Computed values

crystal  space group  theory  E_f [eV/atom]
SrCaTi2SnO8  Cm, no. 8  GGA-PBEsol  -2.85